Fe (No. 225), +1.6% biaxial strain in the (001) plane / PET-OMAD-S (machine-learned potential) / strain energy E_s 7.527 meV atom⁻¹ / average in-plane stress (tensile positive) 7.608 GPa
Zr3Nb2N5 (No. 166), at 3 GPa / DFT-LDA / lattice parameter a 3.143 Å / length of lattice vector c 38.46 Å / density ρ 8.019 g/cm³ / mean nearest-neighbour distance 2.212 Å / ⟨d⟩ from the Zr site to its 6 NNs 2.239 Å
Sn2InTaO6 (No. 123) / DFT (PBEsol) / volume 14 A^3/atom
KCr7O12 (No. 148) / DFT (r2SCAN) / maximum local spin moment 3.010 μ_B
δ-Al3Ni2 (P-3m1) / DFT (PBE) / formation energy -0.6 eV per atom; vs observed: formation enthalpy = -67.5 kcal/mol, or -0.585 eV/atom (298 K)
ordered Sc0.5Al0.5N (No. 115) / DFT (PBEsol) / volume 12 A^3/atom
spinel V3O4, +1.2% biaxial strain in the (001) plane / MS2 (remark: doubtful: the cell isn't fully relaxed) / net magnetization 1.0 μB per atom
TiVS2Se2 (No. 156) / DFT (PBE) / maximum local spin moment 1.036 μ_B
MgGe2Sn3O6 (No. 99) / rev-vdW-DF2 / volume 17 A^3/atom
ordered W0.5Mo0.5Se2, nanosheet / DFT (r2SCAN) / E_vac − E_VBM 5.5 eV
Na4BaN2 (No. 141), at 2 GPa / DFT (PBE) / volume 21 A^3/atom
BaTe2 (I4/mcm), +1% biaxial strain in the (001) plane / PBE0 / calculated energy gap 1.7 eV
Zr2Sn3O10 (No. 65) / MACE-MPA-0 (machine-learned potential) / compression modulus 180 GPa
GaAl2N3 (No. 71) / PBE+D3(BJ) / directionally averaged hole effective mass (harmonic mean) 0.720 m₀
beta-MgPd3 (Pm-3m) / DFT (PBEsol) / density ρ 9.581 g/cm³ / mean nearest-neighbour distance 2.761 Å / lattice parameter a 3.905 Å / ⟨d⟩ from the Pd site to its 12 NNs 2.761 Å
ordered Ga0.5Sc0.5N (No. 8) / DFT (r2SCAN) / CBM effective mass 0.36 m₀